- V2Tl [I4/mmm]: GGA-PBEsol lowest optical phonon at the zone centre (negative if imaginary) 135.6 cm⁻¹